Simulation summary

tetragonal Au2RhIn in P4/mmm, #123
functional: DFT (r2SCAN)
bare Drude plasma energy: 4.91 eV
smallest principal value of unscreened ħω_p: 2.72 eV
plasmonic FOM (−Re ε/Im ε) at 633 nm: 0.01
solar absorptance at zero transmittance: 44 %
fraction of daylight transmitted by a 10-nm-thick film: 31 %
spectral extent of optical hyperbolicity: 0.07 eV

Ta2NbAlB8 in P6/mmm
functional: DFT (r2SCAN)
bare Drude plasma energy: 5.95 eV
smallest principal value of unscreened ħω_p: 4.94 eV
lowest plasmon energy ħω_pl: 23.88 eV
plasmonic FOM (−Re ε/Im ε) at 633 nm: 0.27
solar absorptance at zero transmittance: 36 %
fraction of daylight transmitted by a 10-nm-thick film: 24 %